First-principles data

PBEsol+DMFT run on tetragonal MoMn3Pd12 (P4/mmm), pressure: 3 GPa finished: maximum dynamically screened moment of a d shell in the paramagnetic state = 4.102 Bohr magnetons, largest equal-time local magnetic moment of any d shell = 4.182 Bohr magnetons
HSE06 hybrid DFT run on orthorhombic Cd4MgHgBe2Te8 (Imm2), applied [001]–[010] shear of +1.2% finished: computed electronic band gap = 1.69 eV
r2SCAN meta-GGA run on tetragonal Pb3ZrTi2O9 (P4/mmm), pressure: 3 GPa finished: relative volume change = -1.590 %
MACE-MPA-0 (machine-learned potential) run on cubic HfPdNiAl (F-43m), at the lattice parameters of HfPdAuAl finished: elastic stiffness constant C11 = 106.2 GPa, elastic stiffness constant C12 = 81.98 GPa, elastic stiffness constant C44 = -518.3 GPa
rSCAN run on cubic perovskite strontium metasilicate, biaxial ε_∥ = -1.5%, (001) plane finished: average electron effective mass = 0.34 m0
MACE-MPA-0 (machine-learned potential) run on tetragonal In4NPAs2 (P-4m2) finished: min. optical phonon freq. at Γ (imag. as negative) = 43.77 1/cm
HSE06 hybrid DFT run on hexagonal Zr6PdSe2 (P-62m) finished: mean density of states in a window of roughly ±0.2 eV centred on E_F = 0.388 states/eV per atom, Hill-averaged shear modulus G_H = 66.31 GPa, E_Hill = 170.1 GPa, elastic stiffness constant C11 = 217.8 GPa, elastic stiffness constant C12 = 85.70 GPa, elastic stiffness constant C13 = 92.54 GPa
EAM (force field) run on rhombohedral Fe4CoAl2 (R-3m), pressure: 6 GPa finished: V/N = 12.0 Å3/atom
MACE-MPA-0+D3(BJ) (machine-learned potential) run on triclinic C5H5N3O (P-1), pressure: 4 GPa finished: min. optical phonon freq. at Γ (imag. as negative) = 70.44 1/cm
DFT (PBEsol) run on tetragonal Mg2LiAlTe4 (I-42m) finished: hole effective mass (harmonic mean over directions) = 0.497 m0
DFT (PBEsol) run on triclinic Cs2CaSnO4 (P-1), ordered variant in P-1 finished: V/N = 17.2 Å3/atom
EAM (force field) run on tetragonal W3MoCu2Co10 (P4/mmm), pressure: 7.5 GPa finished: V/N = 11.9 Å3/atom
SevenNet-l3i5 (machine-learned potential) run on zinc-blende cadmium sulphide (F-43m) finished: ΔE (vs. P3m1 phase) = -1.00 meV/atom
optB88-vdW run on HfPd2In (P4/mmm), +1.6% biaxial strain in the (001) plane finished: computed electronic band gap = 0.00 eV; vs lab value: unstrained HfPd2In (Heusler, Fm-3m): band gap = 0 eV (a metal, no gap)
DFT (PBEsol) run on tetragonal LaCoSi (P4/nmm) finished: mean density of states in a window of roughly ±0.2 eV centred on E_F = 0.511 states/eV per atom, spin polarization near the Fermi level = 35.05 %, largest on-site spin moment = 0.367 Bohr magnetons, magnetocrystalline anisotropy energy (positive for an easy axis) = -0.012 meV/atom, magnetocrystalline anisotropy constant K (K > 0 for an easy axis) = -0.104 MJ/m³, orbital moment m_orb of the most strongly magnetic element = 0.011 Bohr magnetons
PET-OMat-S (machine-learned potential) run on orthorhombic PbSi7C2 (Imm2) finished: V/N = 16.3 Å3/atom
DFT-LDA run on orthorhombic VFeIrNi (Pmmm) (remark: doubtful: it includes the strain energy of another functional's geometry) finished: formation energy = -0.33 eV per atom
r2SCAN meta-GGA run on trigonal Mg3SeTe2 (P-3m1) finished: hole effective mass (harmonic mean over directions) = 0.375 m0, Hill-averaged shear modulus G_H = 36.67 GPa, E_Hill = 89.77 GPa, ν (Hill average) = 0.224, polycrystalline longitudinal elastic wave velocity v_l = 4.712 km s⁻¹
PBEsol+DMFT run on monoclinic PdNb2Se6 (C2/m), biaxial ε_∥ = -1%, (100) plane finished: computed electronic band gap = 0.00 eV
HSE06+D3 run on monoclinic CH5NSe2 (Pc), pressure: 4 GPa finished: computed electronic band gap = 1.48 eV
AM05 run on orthorhombic MoCoGe (Pnma) (remark: doubtful: it includes the strain energy of another functional's geometry) finished: formation energy = -0.23 eV per atom
HSE06 hybrid DFT run on hexagonal SrPtPb (P6_3/mmc) finished: computed electronic band gap = 0.00 eV
DFT (PBEsol) run on tetragonal CaCrIrGe2 (I-4m2) finished: mean density of states in a window of roughly ±0.2 eV centred on E_F = 0.477 states/eV per atom, spin polarization near the Fermi level = 17.17 %, largest on-site spin moment = 2.446 Bohr magnetons, orbital moment m_orb of the most strongly magnetic element = 0.079 Bohr magnetons
SevenNet-0 (machine-learned potential) run on rhombohedral ZrSiC2 (R3m) (remark: without LO-TO splitting) finished: ω_max(Γ) = 843 1/cm
MACE-MPA-0 (machine-learned potential) run on tetragonal Ta3Cd2 (I4/mmm) (remark: doubtful: it relaxed to a cell whose proportions differ from the given one's by over 8%) finished: min. optical phonon freq. at Γ (imag. as negative) = 65.65 1/cm
r²SCAN+D3(BJ)-ATM run on monoclinic Al2TaC2 (C2/c) finished: computed electronic band gap = 0.00 eV
MACE-MPA-0 (machine-learned potential) run on VPdS2 (P-6m2) finished: min. optical phonon freq. at Γ (imag. as negative) = 72.13 1/cm
PET-OMAD-S (machine-learned potential) run on cubic Ag3Cd (Pm-3m) finished: polycrystalline longitudinal elastic wave velocity v_l = 3.721 km s⁻¹, shear sound speed (polycrystalline) = 1.800 km s⁻¹, θ_D^el = 232.8 K
DFT (PBEsol) run on hexagonal HoNi3B2 (P6/mmm) (remark: not the ground state) finished: spin polarization near the Fermi level = -61.05 %, largest on-site spin moment = 3.686 Bohr magnetons
HSE06 hybrid DFT run on rhombohedral Mg3Ga2O6 (R3m) finished: calculated density = 4.220 g/cm³, avg. NN distance r_NN = 1.950 Å, a-axis length = 3.214 Å, lattice constant c = 40.69 Å, average distance from the Ga site to its first coordination shell = 2.001 Å
LAK run on tetragonal Cd2GeSe4 (I-42m) (remark: doubtful: it includes the strain energy of another functional's geometry) finished: formation energy = -0.59 eV per atom
WC run on monoclinic Ag2ZnGeSe3Te (Cm) finished: computed electronic band gap = 0.00 eV